Computed values

With HSE06, we obtain for CsAg2AuS2 [C2/m] a calculated bandgap of 2.56 eV.
Calculations on orthorhombic FeAs$_{2}$O [#26] with r2SCAN+rVV10 yield a calculated bandgap of 0.45 eV.
Calculations on tetragonal Ti$_{3}$NbFe$_{2}$ [#123] with r²SCAN yield a calculated bandgap of 0.00 eV.
Calculations on monoclinic LaCuO$_{3}$ [#14] with HSE06 yield a calculated bandgap of 2.68 eV.
Calculations on RbK2TlF6 [P21/c, No. 14] with r²SCAN yield a calculated bandgap of 4.46 eV.
With r²SCAN, we obtain for UFe2Al10 [Cmcm, No. 63] a calculated bandgap of 0.00 eV.
Calculations on ZnRu(NH3)4(NO)(OH)Cl4 [Cmc21] with r2SCAN+rVV10 yield a calculated bandgap of 3.05 eV.
Calculations on monoclinic Bi$_{4}$MgS$_{7}$ [#8] with HSE06 yield a calculated bandgap of 1.79 eV.
Calculations on triclinic GeBrCl [#2] with r2SCAN+rVV10 yield a calculated bandgap of 2.80 eV.
Calculations on monoclinic ZrTi$_{2}$Fe$_{4}$As$_{4}$ [#6] with HSE06 yield a calculated bandgap of 0.00 eV.
Calculations on Rb2ScPaSe4 [P2/m] with HSE06 yield a calculated bandgap of 0.00 eV.
Calculations on rhombohedral Y$_{3}$Ag$_{3}$TiSe$_{8}$ [#166] with HSE06 yield a calculated bandgap of 1.38 eV.